Calculated properties

PET-MAD-S 1.6 (machine-learned potential) predicts that a neutral niobium vacancy defect (Vac_Nb) in tetragonal intermetallic NbWMo2 (space group #123) (32-atom cell, chemical potentials of the pure elements) has a defect formation enthalpy ΔH_f of 4.11 eV.